Simulation summary

crystal  symmetry  system  functional  remark  result  experiment
N4 Nb3 Ta1  Cm, monoclinic  P on the N site (next to 6 Nb), site fraction 1/12  DFT (r2SCAN)  -  a-axis length 7.795 Å; b lattice parameter 2.988 Å; length of lattice vector c 7.809 Å; doped-site bond distance d_avg, averaged over the 6 nearest neighbours 2.363 Å; volumetric strain based on volume per atom 4.043 %  -
Ba2 Fe4 S3 Se3  Amm2, orthorhombic  -  DFT (PBEsol)  doubtful  a-axis length 5.206 Å; b lattice parameter 8.755 Å; length of lattice vector c 10.62 Å  -
Ga2AlInO6  R3  Cd substituting for Ga (site 2 of 2), 1 in 8  DFT (PBEsol)  -  a-axis length 5.110 Å; length of lattice vector c 13.80 Å; doped-site bond distance d_avg, averaged over the 6 nearest neighbours 2.243 Å; volumetric strain based on volume per atom 2.448 %  -
C15 ZrZn2  Fd-3m  -  DFT (r2SCAN)  -  a-axis length 7.342 Å  a = 7.394 Å (MgCu2 type (C15))